{"compound": "amorphous-phase InGaZnO4", "system": "O atom (neighbours Ga at 1.93 Å (which has 6 O), In at 2.16 Å (5 O), In at 2.19 Å (5 O)), defect-free, quenched sample 4, 1 eV broadening, energy scale calibrated to ZnO's measured peak", "method": "r2SCAN with a full core hole", "remark": "such values missed their lab check; a learned potential made the glass", "E_onset (O K-edge, σ = 0.25 Mb) [eV]": 531.48, "spectral centroid E_c of the oxygen K-edge absorption in the range 528 to 548 eV [eV]": 538.26, "oxygen K-edge absorption peak energy (1st of 3 peaks) [eV]": 532.8, "O K-edge absorption peak energy (2nd of 3 peaks) [eV]": 534.5, "O K-edge XAS peak energy E_peak (3rd of 3) [eV]": 538.8}
{"compound": "amorphous SiO2 with a surface OH density of 4.1 nm⁻²", "system": "surface O atom (bonded to Si, and to Si of the adsorbate; 0.4 Å below the adsorbate-free surface's top heavy atom) beside the adsorbed product of the step O-SiHCl2* + H2O → O-SiHCl(OH)* + HCl (earlier: SiHCl3 binds at O-H and loses Cl as HCl), coverage 0.69 per nm²", "method": "r2SCAN on r2SCAN+rVV10 geometries", "remark": "one small patch, and a learned potential made the glass; the surface is metastable, as it has a lower form; the product may have lower forms", "Bader effective charge of oxygen in the ground state [e]": -1.62, "Bader charge on O in the core-hole state, including the charge of the hole [e]": -0.90}
{"compound": "TiO2 (brookite, 5 Hf in place of Ti per 8 f.u. cell)", "system": "one quasi-random cell, stress-free", "method": "PBEsol", "remark": "the same calculation in r2SCAN+rVV10 missed its lab check; these methods wrongly put other TiO2 phases below rutile; the brookite cell's phonons weren't tested", "energy difference ΔE relative to the rutile structure [meV per formula unit]": -28.2}
{"compound": "H-elimination step cyclo[C(CH2)CHCHCHCHCH]* → cyclo[C(CH)CHCHCHCHCH]* + H* on an Mo(110) slab", "method": "r2SCAN+rVV10//rev-vdW-DF2", "remark": "not checked against measurements", "reaction energy with each species adsorbed separately [eV]": -0.15}
{"compound": "substitutional Sn at a site 2.1 Å below the Ru(0001) surface", "method": "RPBE on rescaled rev-vdW-DF2 geometries", "remark": "the same calculation in rev-vdW-DF2 missed its lab check on pure metals", "energy change on replacing one ruthenium atom with tin (source: solid α-tin, sink: solid ruthenium) [eV]": 0.85, "segregation energy relative to the equivalent site 4.2 Å below the surface (negative if this site is favored) [eV]": 0.01}
{"compound": "Si(001)-2×1 surface without adsorbates", "system": "band of the bend of SiH bonded to three Si (2 modes per cell) at the reacting site after the step SnH4(g) → SnH3* + H* (at the two atoms of one dimer (bare Si and bare Si)), 2.4 nm² cell", "method": "r2SCAN+rVV10", "remark": "not checked against measurements; this method's intensities are noisy on Si and Ge, and weak ones by twofold or more; the product may have lower forms", "out-of-plane IR intensity per cell [km/mol]": 3.0}
{"compound": "hydroxylated monoclinic HfO2(-111), with 2.3 terminal OH and 2.3 bridging OH per nm²", "system": "O atom (bonded to C and Si, and to Hf of the surface) of intact adsorbed SiMe3(OEt), coverage 0.76 per nm²", "method": "r2SCAN on r2SCAN+rVV10 geometries", "Bader effective charge of oxygen in the ground state [e]": -1.38, "Bader charge on O in the core-hole state, including the charge of the hole [e]": -0.81, "Bader electrons gained by the adsorbate upon core-hole creation (overestimates the charge transfer)": 0.13}